Computed values

AgCuCoSn (Pmmm), +1.5% shear strain between [010] and [100] | r²SCAN (remark: without LO-TO splitting) | maximum zone-center phonon frequency (no LO-TO splitting) 212 1/cm
In8AlGaP6As4 (C2) | PET-OMAD-S (machine-learned potential) (remark: without LO-TO splitting) | maximum zone-center phonon frequency (no LO-TO splitting) 368 1/cm
RuSrS3 (Pnma, no. 62) | r²SCAN (remark: doubtful; without LO-TO splitting) | maximum zone-center phonon frequency (no LO-TO splitting) 375 1/cm
CrFe5Pd2 (I4/mmm) | rVV10 (remark: doubtful; without LO-TO splitting) | maximum zone-center phonon frequency (no LO-TO splitting) 264 1/cm
ScKSiSe2S2 (P2_1, no. 4) | MACE-MPA-0 (machine-learned potential) (remark: without LO-TO splitting) | maximum zone-center phonon frequency (no LO-TO splitting) 516 1/cm
GaPt4Y4 (C2/m, no. 12) | GGA-PBEsol (remark: without LO-TO splitting) | maximum zone-center phonon frequency (no LO-TO splitting) 235 1/cm
Al2AgNi (Fm-3m, no. 225) | PET-OMat-S (machine-learned potential) (remark: without LO-TO splitting) | maximum zone-center phonon frequency (no LO-TO splitting) 260 1/cm
Zr3MgN4 (I4/mmm, no. 139) | MACE-MPA-0 (machine-learned potential) (remark: without LO-TO splitting) | maximum zone-center phonon frequency (no LO-TO splitting) 450 1/cm
VZr2Hf3N6 (P3m1, no. 156) | PET-OMAD-S (machine-learned potential) (remark: without LO-TO splitting) | maximum zone-center phonon frequency (no LO-TO splitting) 652 1/cm
CoNi8CuSn2 (P3m1) | MACE-MPA-0 (machine-learned potential) (remark: without LO-TO splitting) | maximum zone-center phonon frequency (no LO-TO splitting) 235 1/cm
NiTiSi2 (P4/mmm, no. 123) | GGA-PBEsol (remark: without LO-TO splitting) | maximum zone-center phonon frequency (no LO-TO splitting) 411 1/cm
HfTiS4 (I-4) | GGA-PBEsol (remark: without LO-TO splitting) | maximum zone-center phonon frequency (no LO-TO splitting) 412 1/cm
half-Heusler CuMgSb, (001)-plane biaxial strain: -1.5% | r²SCAN (remark: without LO-TO splitting) | maximum zone-center phonon frequency (no LO-TO splitting) 227 1/cm
HfBaS4 (C2/c, no. 15) | SevenNet-l3i5 (machine-learned potential) (remark: without LO-TO splitting) | maximum zone-center phonon frequency (no LO-TO splitting) 492 1/cm
SnNiLaSi (Cmcm, no. 63) | SevenNet-0 (machine-learned potential) (remark: without LO-TO splitting) | maximum zone-center phonon frequency (no LO-TO splitting) 317 1/cm
GaIn5N4Sb2 (Pmm2, no. 25) | PET-MAD-S 1.6 (machine-learned potential) (remark: without LO-TO splitting) | maximum zone-center phonon frequency (no LO-TO splitting) 627 1/cm
In12Fe (Im-3, no. 204) | SevenNet-l3i5 (machine-learned potential) (remark: without LO-TO splitting) | maximum zone-center phonon frequency (no LO-TO splitting) 104 1/cm
Hg2PbS3 (P3m1, no. 156) | MACE-MPA-0 (machine-learned potential) (remark: without LO-TO splitting) | maximum zone-center phonon frequency (no LO-TO splitting) 243 1/cm
MoNb (Pm-3m, no. 221), -2% strain applied along the [110] axis | PET-OMAD-S (machine-learned potential) (remark: without LO-TO splitting) | maximum zone-center phonon frequency (no LO-TO splitting) 250 1/cm
Sr3Hg2Sn2 (Immm) | PET-MAD-S 1.6 (machine-learned potential) (remark: without LO-TO splitting) | maximum zone-center phonon frequency (no LO-TO splitting) 139 1/cm
ZnAgCsSe2 (Cmme, no. 67) | MACE-MPA-0 (machine-learned potential) (remark: without LO-TO splitting) | maximum zone-center phonon frequency (no LO-TO splitting) 233 1/cm
Cu21AuIr2 (P2/m, no. 10) | PET-OMat-S (machine-learned potential) (remark: without LO-TO splitting) | maximum zone-center phonon frequency (no LO-TO splitting) 233 1/cm
Fe5PtNi2 (I4/mmm) | PET-OMat-S (machine-learned potential) (remark: without LO-TO splitting) | maximum zone-center phonon frequency (no LO-TO splitting) 274 1/cm
BiCdZnNaKSb (P3m1, no. 156) | PET-OMAD-S (machine-learned potential) (remark: without LO-TO splitting) | maximum zone-center phonon frequency (no LO-TO splitting) 164 1/cm
MnMo3V4 (P4/mmm, no. 123) | SevenNet-0 (machine-learned potential) (remark: without LO-TO splitting) | maximum zone-center phonon frequency (no LO-TO splitting) 239 1/cm
V2FeC2 (Cmc21) | SevenNet-l3i5 (machine-learned potential) (remark: without LO-TO splitting) | maximum zone-center phonon frequency (no LO-TO splitting) 677 1/cm
NiPtIr2 (Pmm2, no. 25) | MACE-MPA-0 (machine-learned potential) (remark: without LO-TO splitting) | maximum zone-center phonon frequency (no LO-TO splitting) 192 1/cm
CuSrSe2 (P4/mmm, no. 123) | GGA-PBEsol (remark: without LO-TO splitting) | maximum zone-center phonon frequency (no LO-TO splitting) 227 1/cm
Pb4CdTe2Se3 (Cm, no. 8) | PET-OMat-S (machine-learned potential) (remark: without LO-TO splitting) | maximum zone-center phonon frequency (no LO-TO splitting) 133 1/cm
In4AuCuSr2 (Amm2, no. 38) | MACE-MPA-0 (machine-learned potential) (remark: without LO-TO splitting) | maximum zone-center phonon frequency (no LO-TO splitting) 130 1/cm
GaBPAs (R3m), +2.4% biaxial strain in the (0001) plane | r²SCAN (remark: without LO-TO splitting) | maximum zone-center phonon frequency (no LO-TO splitting) 712 1/cm
Pd6AuPt (P4/mmm) | HSE (remark: without LO-TO splitting) | maximum zone-center phonon frequency (no LO-TO splitting) 216 1/cm